Simulation summary

r²SCAN shifted to the HSE06 gap predicts that orthorhombic TlSm2F7 (space group Cmmm) (remark: 4f levels left out) has a threshold energy for direct absorption of 1 per micrometer of 6.90 eV, a calculated blueshift of the absorption onset from the bandgap of 0.23 eV, a threshold energy for direct absorption of 10 per micrometer of 7.19 eV, a direct optical absorption coefficient α at λ = 589 nm of 0.00 per μm and a theoretical maximum power conversion efficiency of a 0.5 μm thick solar cell from direct absorption of 0.0 %.
r2SCAN gives monoclinic SrYNiSe3 (space group C2/m) a formation energy from the elements of -1.71 eV atom⁻¹.
r2SCAN gives monoclinic La4Ni2Au5 (space group P2/m) an avg. Bader charge (La) of 1.55 e, an avg. Bader charge (Ni) of -0.65 e and an avg. Bader charge (Au) of -0.98 e.
r2SCAN predicts that trigonal Cs3Ag2InF9 (space group P-3m1) has a Curie temperature of 153 K, a magnetic transition temperature (MFA) of 364 K, a T_CW of 364 K and a bandwidth of spin-wave excitations of 819 meV.
r²SCAN+rVV10 predicts that monoclinic Rb4AuI2Cl (space group P2/m) has a V/N of 42.9 A^3/atom.
r²SCAN+rVV10 gives Sb-121 Mossbauer data on monoclinic Ge5SbTe7 (space group Cm) an average isomer shift relative to InSb of -5.26 mm/s.
r²SCAN+U+rVV10 shifted to the HSE06 gap gives C4H4Mn3O10P2 (space group P-1) a threshold energy for direct absorption of 1 per micrometer of 4.92 eV, a calculated blueshift of the absorption onset from the bandgap of 0.13 eV, a threshold energy for direct absorption of 10 per micrometer of 6.64 eV, a direct optical absorption coefficient α at λ = 589 nm of 0.00 per μm and a theoretical maximum power conversion efficiency of a 0.5 μm thick solar cell from direct absorption of 0.0 %.
r2SCAN gives hexagonal Mn2AsTe (space group P-6m2) a N(E_F) including spin-orbit coupling of 0.41 per eV per atom.
r2SCAN gives rhombohedral Pd4Ga3Al (space group R3) an absorption cross section per particle volume (C_abs/V) for a small sphere immersed in water, 400 to 700 nm of 15 μm²/μm³ and an absorption cross section per particle volume (C_abs/V) for a small sphere immersed in water, 700 to 1350 nm of 5.8 μm²/μm³.
r²SCAN+rVV10 gives triclinic C24H24FeN6O2S2 (space group P-1) a Fe magnetic moment of 3.47 μ_B.
r2SCAN predicts that orthorhombic Tm2Ni2Al (space group Immm) has a V/N of 17.8 A^3/atom.
r2SCAN predicts that tetragonal SrPd2SnSb (space group P4/nmm) has a plasma frequency of 5.07 eV, a Fermi velocity v_F (rms) of 6.91 ×10⁵ m/s, a ρλ of 13.7 ×10⁻¹⁶ Ω m², a lowest Drude plasma frequency of 4.54 eV, a max. plasma freq. of 5.31 eV and a ρλ product along the best axis of 12.5 ×10⁻¹⁶ Ω m².
r2SCAN predicts that tetragonal Ca2Pd3PtSi4 (space group P-4m2) has an unscreened plasma energy of the conduction electrons of 5.20 eV, a lowest bare plasma energy over all polarisations of 3.61 eV, a lowest bulk plasmon energy of 16.56 eV, a plasmonic FOM (−Re ε/Im ε) at 633 nm of 1.0, a solar absorptance of an opaque sample of 32 % and a VLT (10 nm film) of 39 %.
r2SCAN gives triclinic AgGa6Al (space group P-1) an ε′(633 nm) of -32 and an imaginary part of the dielectric function at 633 nm of 33.
r2SCAN predicts that orthorhombic CoSbSe (space group Pmn2_1) has a CIELAB lightness of 76, a CIELAB a* (+ red, − green) of 1, a CIELAB b* of 0.00 and a chroma C* of 1.
r2SCAN predicts that monoclinic Na3La2YS6 (space group C2/m) has a hole effective mass perpendicular to the ab plane of 1.1 m0, a m_h* along b of 2.2 m0 and a hole effective mass along the a axis of 2.3 m0.